[PBEsol on HSE06 geometries] alpha-quartz SiO2 [P3_221, #154], substitutional osmium on the silicon site (OsSi), charge +1, spin 1/2, about C2 symmetry, nucleus: O with 2 Si at 1.60 to 1.63 Å, 3.47 Å from the atom with the most spin, mean of 2 alike: ¹⁷O Fermi contact term = -1.06 MHz, axial component of the ¹⁷O hyperfine tensor, (A∥ − A_iso)/2 = -0.53 MHz, ¹⁷O nuclear quadrupole coupling e²Qq/h = -5.10 MHz, spin-up minus spin-down electron count in the atom's Voronoi cell = 0.002 electrons
[r2SCAN] underdense amorphous InGaZnO4 of density 4.75 g/cm³, Zn atom (bonded to 4 O; 3.42 Å from the defect) at interstitial H (charge +1; as a hydroxyl; nearest metals Zn at 2.5 Å, Ga at 2.6 Å, Zn at 2.6 Å, In at 2.6 Å and In at 2.8 Å) (remark: such values missed their lab check; a learned potential made the glass): ⁶⁷Zn NQCC (C_Q) = 27.5 MHz, electric field gradient asymmetry parameter = 0.29